Ta-on-Hf substitutional defect near the amorphous HfO2/amorphous SiO2 heterointerface, z = 0.1 Å into a-HfO2 (z = 0 at interface 2), bonding neighbors: 7 O by hybrid DFT (HSE06) (remark: one site in one model; the glass itself may hold the carrier; includes a wider rearrangement of the stack; not converged with the cell's size; this method missed its lab check) → transition level above valence band of amorphous SiO2 (-3/-4) 5.97 eV, transition level below conduction band of amorphous SiO2 (-3/-4) 1.50 eV